* bare monoclinic WO3(001), ligand transfer O* + CCl4 → O-CCl3* + Cl*, which hands Cl to a top W atom (originally bonded to 5 O), 1.08 nm² cell: r2SCAN+rVV10 new Cl–W bond length in the product 2.39 Å, new C–O bond length in the product 1.34 Å